Computed values

Compound & Symmetry & System & Functional & Remark & Result \\
\hline
O5 Sr2 Zn3 & Immm & - & HSE & - & magnetic moment per atom 0.00 μB per atom \\
Al3 Fe2 Si1 & Fd3̄m & - & r2SCAN, from the Fermi surface & - & mean plasma frequency 1.05 eV \\
Hg2 Mg1 Se3 & Imm2 & temperature: 300 & HSE & - & c-axis κl at T = 300 K obtained by solving the BTE at the HSE06 level 1.25 W/(m K) \\
Cs1 N2 P1 & Cmce & - & r²SCAN & - & mean atomic volume 18.2 Å³/atom \\
CaTeO3 & P21 & - & the Bethe-Salpeter equation for an X-ray absorption spectrum (on r2SCAN's bands) & at one of O's 9 sites & Bethe–Salpeter O 1s photoabsorption cross section at the lowest-energy peak 2.38 Mb \\
Nb4AlC3 & P63/mmc & - & r²SCAN & - & clean-limit λL (r2SCAN, SOC-corrected where applicable) 76 nm; ξ_clean (r²SCAN, incl. spin-orbit coupling correction, if any) 1266 nm; product λ⟨ω²⟩ of EPC constant and mean square phonon frequency in r2SCAN, with any SOC correction 650 meV²; r2SCAN logarithmically averaged phonon energy ħω_log, with the spin-orbit coupling correction if any 29.8 meV \\
CaO3 & Aea2 & - & HSE & - & mean atomic volume 12.2 Å³/atom \\
Ca1 Zn5(112̄0) & P6/mmm & - & r²SCAN & - & work function φ 3.92 eV \\
Ga4 Ni1 Y1 & Cmcm & - & r²SCAN & - & minimum over directions of the phonon-limited resistivity ρ at 300 K (r2SCAN, with SOC correction if any) 16.06 μΩ-cm \\
tetragonal BaZn₂As₂ & - & start: PBEsol & G0W0@PBEsol & - & Fermi-level renormalisation factor Z from one-shot GW on PBEsol 0.729; band narrowing at EF from PBEsol to G0W0 -30 %; occupied bandwidth from G₀W₀ on top of PBEsol 5.76 eV \\
Cu1 Ni1 O12 V4 & P1̄ & - & r2SCAN+U & - & ΔEf -2.04 eV/atom \\
Mo1 Sn2 & I4/mmm & - & r²SCAN & - & magnetic moment per atom 0.00 μB per atom \\
ordered In₀.₇₅Ga₀.₂₅N & Cm & - & AMSET without the carriers' screening of phonons (r2SCAN's bands fitted to HSE06's, with spin-orbit coupling) & - & relative contribution of polar optical phonons to hole scattering in the pure crystal at 900 K 93 %; thermoelectric power factor (PF) anisotropy ratio, best/worst axis, with hole doping optimized for the best axis (AMSET, T = 900 K) 1.2; maximum p-type power factor along the best axis at 900 K from AMSET 25.0 μW/(cm K²); p-type conductivity at p = 10¹⁹ cm⁻³ and 900 K (AMSET) 9 S/cm; μh (p = 10¹⁹ cm⁻³, 900 K, AMSET) 5 cm²/Vs \\
PbGe3Te4 & R3m & - & r2SCAN+rVV10 & - & ΔEf -0.11 eV/atom \\
Al6 Co5 & P3̄m1 & - & r²SCAN & - & mean atomic volume 12.3 Å³/atom \\
Ag1 Sr1 & Pnma & - & r²SCAN & - & minimum over directions of the phonon-limited resistivity ρ at 300 K (r2SCAN, with SOC correction if any) 14.96 μΩ-cm \\